HfCaLi2F8 (space group I-4), n-type conduction | r²SCAN with spin–orbit coupling (remark: The electrons are so heavy that they may hop rather than move in bands, which the calculation assumes) | thermoelectric power at 300 K and a carrier density of 1e+18 cm⁻³ -808 μV/K | thermoelectric power at 300 K and a carrier density of 1e+19 cm⁻³ -610 μV/K | thermoelectric power at 300 K and a carrier density of 1e+20 cm⁻³ -411 μV/K | thermoelectric power at 300 K and a carrier density of 1e+21 cm⁻³ -209 μV/K